Simulation summary

Within r²SCAN, Rh3Sn2Ge in P-62m is found to have a magnetic moment of 0.00 Bohr magnetons per atom.

Within r²SCAN, Fe7Al6 in P-1 is found to have a magnetic moment of 0.00 Bohr magnetons per atom.

Nb5BeZn2 in I4/mcm was studied in r²SCAN, where its magnetic moment equals 0.00 Bohr magnetons per atom.

Cs2Sn2Te5 in C2/c was studied in r2SCAN+rVV10, where its magnetic moment equals 0.00 Bohr magnetons per atom.

Ba2Sn4Te5Se in P-3m1 was studied in r2SCAN+rVV10, where its magnetic moment equals 0.00 Bohr magnetons per atom.

PbMg2O4 in Pbam was studied in r²SCAN, where its magnetic moment equals 0.00 Bohr magnetons per atom.

Within r²SCAN, Pt5HgZn4 in P4/mmm is found to have a magnetic moment of 0.00 Bohr magnetons per atom.

Within r²SCAN, NaF in Pm-3m is found to have a magnetic moment of 0.00 Bohr magnetons per atom.